Calculated properties

At the r2SCAN level, an antimony dopant on a germanium site (SbGe) in KAgGeF6 (F-43m) (1-in-4 replacement) shows a net μ_spin per cell of 1 μ_B and a maximum spin magnetic moment on a single atom of 0.257 μ_B.

At the PBEsol level, ordered SnSe0.2Te0.8(11-20) surface (R-3m) (4.4-Å-thick slab) shows an ionisation energy of 4.62 eV.

According to vdW-DF-C09, Fe substituting for Co (next to 6 Co, 6 Ge and 1 Si) in Co4SiGe3 (R3) (under -1% of biaxial strain in the (0001) plane ({111} on the underlying cubic axes), 12.5% Fe) has a net μ_spin per cell of 1.002 μ_B and a maximum spin magnetic moment on a single atom of 0.582 μ_B.

At the PBE+D3(BJ) level, the (11-20) surface of SnSiGe2 (R3m) (6.2 Å film, hydrogen-capped) shows an EA of 3.21 eV.

According to PBE+D3(BJ), the (11-20) surface of Ga2AlBAs4 (P3m1) (9.6 Å film) has an ionisation energy of 4.98 eV.

According to PBEsol+D3(BJ), neutral aluminum on the arsenic site (AlAs) (site 3 of 7) in Ga4Al3As7 (Cm) (42-atom supercell, referenced to the pure elements) (remark: doubtful: it includes the strain energy of another functional's geometry) has a formation energy E_f of 3.02 eV.

According to MACE-MPA-0 (machine-learned potential), HfSnSe4 (P2/m) (remark: doubtful: it includes the strain energy of another functional's geometry) has a formation energy from the elements of -0.80 eV per atom.

At the HSE06@PBE level, HfMoO5 (Cm) (remark: doubtful: the cells may differ in a second way, such as a distortion that only some of them made, so their differences needn't come from the stated change) shows a calculated band gap of 2.49 eV.

According to PBE, ordered AlAs0.5Sb0.5 (Cm) has a unit-cell parameter a of 21.97 Å, a lattice constant b of 4.230 Å, a cell parameter along the c axis of 7.319 Å and a cell angle beta (conventional cell) of 109.4 °.

At the r2SCAN level, Cl substituting for O in Ca4P2O (I4/mmm) (1 in 5) (remark: doubtful) shows a calculated largest Eg near the Fermi energy of 1.665 eV and a calculated electronic gap between occupied and empty levels of 0.000 eV.

According to r2SCAN, simple cubic Ge(1 1 1) surface (Pm-3m) (6.2-Å-thick slab) (remark: doubtful: this method may have relaxed the cell to another structure than the given one) has a work function φ of 4.49 eV. As measured, Ge (Fd-3m) has a work function of 4.8 eV (single crystal, (111) face, 300 K, cleaved surface, photoelectric).

According to r²SCAN+rVV10, an atomically thin sheet of Sb2Te3 (R-3m) (number of layers: 2) has an ionisation energy of 4.73 eV.

At the HSE06+D3(BJ) level, the (11-20) surface of RbKH2 (R-3m) (4.1 Å film) shows an ionisation energy of 4.12 eV.

At the PBE+D3(BJ) level, W2HfSnS8 (Pmm2) shows a calculated band gap of 0.00 eV.

According to PBE, Hg substituting for Cd (site 3 of 4) in Cd6Se5Te (R3) (1 in 12) has a calculated largest Eg near the Fermi energy of 0.537 eV and a calculated electronic gap between occupied and empty levels of 0.537 eV.

At the PBE level, Mg2TiSnO6 (R3) shows a calculated band gap of 3.17 eV.

At the r2SCAN level, InAl2AsBi2 (Cm) shows a unit-cell parameter a of 14.66 Å, a lattice constant b of 4.405 Å, a cell parameter along the c axis of 6.259 Å, a mass per unit volume of 5.993 g/cm3, a mean nearest-neighbour distance of 2.604 Å and a cell angle beta (conventional cell) of 114.9 °.

At the LDA level, As substituting for Se in CdAl2Se4 (Fd-3m) (3.12% As) shows a net μ_spin per cell of 0.988 μ_B and a maximum spin magnetic moment on a single atom of 0.258 μ_B.

At the rVV10 level, GeSb2Se2Te2 (R3m) shows an average volume per atom of 29.9 Å³/atom.

At the r2SCAN level, a neutral nitrogen interstitial defect (N_i) in PdAl2 (Fm-3m) (simulation box of 48 atoms) (remark: doubtful) shows a N(E) within ~0.4 eV of EF of 0.317 states/eV per atom.

At the RPBE level, AgPS3 (C2/m) (remark: doubtful: it includes the strain energy of another functional's geometry) shows a formation energy from the elements of -0.10 eV per atom.

At the PBE+D3 level, InAlS3 (R3c) shows an electron effective mass of 0.15 mₑ.

At the PBEsol level, CsCl-type MnRh(1 1 0) surface (8.5-Å-thick slab) shows a net spin moment of 2.00 Bohr magnetons per atom.

According to PBEsol, Si3Ge3N8 (C2) has an electron effective mass of 0.37 mₑ.

At the PBEsol level, KPbBr3 (Amm2) shows an average volume per atom of 37.4 Å³/atom.

According to PBE, the (11-20) surface of HfMoC (P3m1) (6.3 Å film) has a surface energy per unit area of 2.71 J/m².

According to PBEsol, InAl2As2Sb(0 1 0) surface (Imm2) (6.4-Å-thick slab) has a surface energy per unit area of 0.69 J/m².

According to PBEsol, ZrTi2GeO8 (Pm) (remark: doubtful) has a harmonic average of the effective mass of holes over crystal directions of 4.402 mₑ.

According to PBEsol, the (100) surface of HfSiS (P4/nmm) (5.3 Å film) has a work function φ of 4.46 eV.

According to WC, fcc Cu(1 1 0) surface (6.3-Å-thick slab) has a work function φ of 4.46 eV. In the lab, it shows a work function of 4.5 eV (single crystal, (110) face, angle-resolved photoemission).

According to r²SCAN+rVV10, ordered Sn0.0625Si0.25Ge0.6875 (Pm) has an average volume per atom of 22.7 Å³/atom.

At the MACE-MPA-0 (machine-learned potential) level, LaNi2Si(11-20) surface (R-3m) (6.0-Å-thick slab) shows a surface energy per unit area of 1.30 J/m².